Computed values

## GeSiN2O (P21), +3% biaxial strain in the (100) plane
GGA-PBE results
electron effective mass: 0.40 m_e

## trigonal GeBi4Te7 (P-3m1), +3% (0001) biaxial strain
DFT-LDA results
remark: doubtful: the gap is so narrow that the bands may be inverted
electron effective mass: 0.11 m_e
experimental value: GeBi4Te7 (P-3m1): electron mass = 0.27 m_e (conductivity mass, strongly degenerate n-type, reflectivity)

## tetragonal ScPS4 (scandium thiophosphate) (I-4)
r²SCAN results
electron effective mass: 1.38 m_e

## monoclinic SiO2 (silicon dioxide) (C2), -3% uniaxial strain parallel to [010]
GGA-PBEsol results
electron effective mass: 0.59 m_e
experimental value: SiO2 (amorphous): electron mass = 0.5 m_e (film, tunnelling effective mass, thermally grown thin oxide, Fowler-Nordheim tunnelling)

## orthorhombic SnTiO3 (Amm2), at p = 5 GPa
GGA-PBE results
electron effective mass: 0.91 m_e

## rhombohedral CSn3O8 (R3m)
GGA-PBEsol results
electron effective mass: 0.34 m_e

## trigonal LiSrLaTi3O9 (P3m1)
GGA-PBEsol results
electron effective mass: 0.91 m_e

## rhombohedral Ag3SCl (R3)
GGA-PBEsol results
electron effective mass: 0.24 m_e

## Li2TaSbO6 (R-3)
GGA-PBE results
electron effective mass: 0.63 m_e

## 18R-zinc(II) sulfide (R3m)
GGA-PBEsol results
electron effective mass: 0.17 m_e
experimental value: ZnS (phase not stated): electron mass = 0.28 m_e (at Γ)

## Sr2BiTaO6 (Pmm2)
GGA-PBEsol results
remark: doubtful
electron effective mass: 2.23 m_e

## La2AsF2Cl (P4mm)
rVV10 results
remark: doubtful: the gap is so narrow that the bands may be inverted
electron effective mass: 0.23 m_e

## HgZnSiSe2S2 (P-4), +3% biaxial strain in the (110) plane
optB86b-vdW results
electron effective mass: 0.19 m_e

## orthorhombic Al3P2As (Imm2)
r²SCAN results
remark: doubtful
electron effective mass: 0.32 m_e

## orthorhombic Ta2O5 (tantalum(V) oxide) (Cmmm)
SCAN results
remark: doubtful
electron effective mass: 0.41 m_e

## rhombohedral CsHgAs3O6 (R3), +1% (0001) biaxial strain
TPSS results
electron effective mass: 1.09 m_e

## Li2TaNbO6 (R-3), -1% uniaxial strain along [11-20]
revPBE results
remark: doubtful
electron effective mass: 0.62 m_e

## BaCaZr2O6 (Pmm2)
GGA-PBE results
electron effective mass: 0.71 m_e

## SnSSe, isolated sheet
PBE+SOC results
electron effective mass: 0.36 m_e

## monoclinic SnGeSiS6 (Cc), at p = 2 GPa
DFT-LDA results
electron effective mass: 0.41 m_e

## MgCdZn8Se10 (P3m1), -1.5% biaxial strain in the (10-10) plane
r²SCAN results
electron effective mass: 0.14 m_e

## SnSiO4 (C2), -1.5% biaxial strain in the (100) plane
vdW-DF-cx results
electron effective mass: 0.68 m_e

## Mg3ZnS4 (P3m1)
DFT-LDA results
electron effective mass: 0.22 m_e

## SnGe3Si12 (Cm), +2.4% biaxial strain in the (100) plane, other dimensions held
GGA-PBEsol results
remark: doubtful: the gap is so narrow that the bands may be inverted
electron effective mass: 0.29 m_e

## rhombohedral Bi2FeAlO6 (R3), +1% (0001) biaxial strain
r²SCAN results
remark: not the ground state; doubtful: two programs disagree under PBEsol
electron effective mass: 2.63 m_e

## rhombohedral La4Si3O12 (R-3)
GGA-PBE results
remark: doubtful: the result may have an error that comes from the set-up or the analysis
electron effective mass: 0.66 m_e

## tetragonal SrMg2N2 (P4mm)
DFT-LDA results
electron effective mass: 0.23 m_e

## rhombohedral Mg3Zn2O5 (R-3m)
GGA-PBEsol results
electron effective mass: 0.30 m_e

## CdHgZn2S4 (P3m1), +1% biaxial strain in the (0001) plane
r²SCAN results
electron effective mass: 0.14 m_e

## trigonal Zn4SeTe3 (P3m1)
RPBE results
electron effective mass: 0.08 m_e

## 2H-YCuO2, at p = 9 GPa
GGA-PBE results
electron effective mass: 0.78 m_e

## tetragonal KBiGe2O6 (I-42m), lattice parameters set to KBiHf2O6 values
r²SCAN results
electron effective mass: 2.18 m_e